DFT results

Within DFT (r2SCAN), Rh$_{2}$TiSb (space group I4/mmm, No. 139) is found to have a rhodium electric field gradient (V$_{zz}$) of 0.47 ×10²¹ V/m², a η of the EFG at Rh of 0.04, a titanium electric field gradient (V$_{zz}$) of 0.16 ×10²¹ V/m², a η of the EFG at Ti of 0.26, an absolute value of eQV_zz/h at the titanium nucleus of 0.970 MHz and a highest-frequency Ti NQR line of 0.206 MHz. TmBi2O4Cl (space group P4/mmm) was studied in r²SCAN shifted to the HSE06 gap (remark: 4f levels left out), where its calculated absorption onset energy minus bandgap equals 0.47 eV, its absorption threshold for vertical transitions at α = 10 μm⁻¹ equals 4.62 eV, its optical absorption coefficient for vertical transitions at a wavelength of 589 nm equals 0.00 per μm and its ideal solar cell efficiency η (thickness L = 0.5 μm, direct absorption) equals 4.3 %.